Cd$_2$BiSbO$_6$ in R3 | GW (G0W0 from PBEsol) | calculated band gap: 2.7 eV